First-principles data

With r2SCAN+rVV10, we obtain for the etch step (*O)Si(OH)3 + H2O(g) → *OH + Si(OH)4(g) (H2O breaking the last Si-O back bond; once the site has reacted with 2 H2O) on α-quartz SiO2(10-10) with a vicinal silanol density of 7.6 nm⁻² (cell area 1.31 nm²) a pre-reaction highest occupied energy level of the slab with respect to vacuum of -8.03 eV, a position of the slab's lowest empty level prior to reaction, with the vacuum level set to zero of -1.66 eV, an E_HOMO − E_vac of the slab (after the step, any gaseous product desorbed) of -8.35 eV and an E_LUMO − E_vac of the slab (after the step, any gaseous product desorbed) of -2.05 eV. With r2SCAN+rVV10, we obtain for the etch step (*Ge)GeF3 + H2O(g) → *GeH + GeF3(OH)(g) (H2O breaking the last Ge-Ge back bond; once the site has reacted with 2 F2) on Ge(110) surface with each topmost Ge atom bonded to one F atom (cell area 1.36 nm²) (remark: its k-points omit Γ, so the gap may be too wide; may include the relief of strain in an etched pit; other bonds change too) an E_HOMO − E_vac of the slab (after the step, any gaseous product desorbed) of -7.57 eV and an E_LUMO − E_vac of the slab (after the step, any gaseous product desorbed) of -5.53 eV.